quartz (silica) (#154), complex of a H interstitial defect and an As dopant on a Si site, total spin moment of 1 μB in the +1 charge state and 0 μB in the 0 charge state, with a metastable structure in the 0 charge state by hybrid DFT (HSE06) (remark: one charge is never the lowest (negative U); such values missed their lab check) => emission width at 0 K (electron capture at charge +1) 0.68 eV
m-hafnium oxide, complex of an O vacancy and a Nb dopant on a Hf site, O site with 4 Hf ligands, mean bond length 2.20 Å, net spin moment 0 μB when the charge is +1 and 1 μB when it is 0 by HISS (remark: the host also self-traps holes; such values missed their lab check) => emission width at 0 K (hole capture at charge 0) 0.51 eV
beta-Si3N4 (P63/m), Nb on Si's site, net spin 0 μB at charge +1 and 1 μB at charge 0 by DFT (r2SCAN) (remark: such values missed their lab check) => emission width at 0 K (electron capture at charge +1) 0.52 eV, emission width at 0 K (hole capture at charge 0) 0.53 eV
wurtzite gallium nitride, Ga vacancy, total spin moment of 0 μB in the +1 charge state and 1 μB in the 0 charge state, with a metastable structure in the 0 charge state by DD-r²SCAN (remark: the spin is unsure; may be a broken-symmetry spin state; such values missed their lab check) => emission width at 0 K (electron capture at charge +1) 0.32 eV
4H-silicon carbide, Si vacancy, at a cubic (k) Si lattice site, total spin moment 2 μB in the -2 charge state and 1 μB in the -3 charge state by DD-r²SCAN (remark: such values missed their lab check) => emission width at 0 K (hole capture at charge -3) 0.39 eV
InGaZnO4 (P2/m), vacancy of Ga, with its cations ordered, net spin 1 μB at charge -2 and 0 μB at charge -3 by HISS (remark: one charge is never the lowest (negative U); the same atoms are lower as another defect; such values missed their lab check) => emission width at 0 K (hole capture at charge -3) 0.47 eV
silicon-I, complex of a single vacancy and Te at a substitutional site, net magnetization 2 μB (q = 0), 1 μB (q = -1) by DFT (r2SCAN) (remark: the spin is unsure; such values missed their lab check) => emission width at 0 K (hole capture at charge -1) 0.11 eV
diamond-cubic germanium (#227), Hg at a substitutional site, net magnetization 2 μB (q = 0), 1 μB (q = -1) by HISS (remark: the spin is unsure; such values missed their lab check) => emission width at 0 K (electron capture at charge 0) 0.07 eV
sapphire (alumina), Fe dopant on an Al site, net magnetization 3 μB (q = +2), 2 μB (q = +1) by hybrid DFT (HSE06) (remark: such values missed their lab check) => emission width at 0 K (electron capture at charge +2) 0.67 eV
zinc-blende SiGe (F-43m), interstitial W, an ordered alloy, net spin 1 μB at charge +1 and 0 μB at charge 0 by DD-r²SCAN (remark: such values missed their lab check) => emission width at 0 K (electron capture at charge +1) 0.09 eV, emission width at 0 K (hole capture at charge 0) 0.09 eV
β-gallium oxide, Mn dopant on a Ga site, Ga site with 6 O ligands, mean bond length 2.00 Å, net spin moment 4 μB when the charge is 0 and 5 μB when it is -1 by DD-r²SCAN (remark: the host also self-traps holes; such values missed their lab check) => emission width at 0 K (hole capture at charge -1) 0.61 eV